DFT results

| crystal | symmetry | case | functional | N(E) within ~0.2 eV of E_F [states/eV per atom] |
|---|---|---|---|---|
| In3BiTe4(100) | I4/mmm | 9.4 Å thick | HISS | 0.471 |